r²SCAN run on GdCu₂Zn in No. 194 finished: magnetic moment = 1.91 μ_B/atom
r2SCAN+rVV10 run on Zr₃N₂ in No. 71, (011) slab finished: E_surf = 2.33 J/m²
r²SCAN run on Mg2Ag5Cd5 in C2/m finished: ΔHf = -0.10 eV per atom
r2SCAN+rVV10 run on Si₂BP in No. 122, (100) slab, against: Si finished: ionisation potential from a semi-local functional = 4.89 eV, semilocal EA = 4.38 eV
r²SCAN run on rhombohedral BaCN₂ finished: average volume per atom = 20.0 Å³/atom
r2SCAN+rVV10 run on GaBi2Te in P4/mmm finished: crystal density = 8.42 g/cm3, energy above the convex hull of competing phases = 208 meV per atom, crystal binding energy relative to isolated atoms = 2.66 eV per atom, DOS at EF = 0.59 per eV per atom
r²SCAN run on Ca₃Au₄ in No. 148, (145̄0) slab finished: vacuum work function = 3.15 eV
r²SCAN run on Tm₇Ta₈VC₁₆ in No. 2 finished: crystal density = 12.01 g/cm3, energy above the convex hull of competing phases = 37 meV per atom, DOS at EF = 0.21 per eV per atom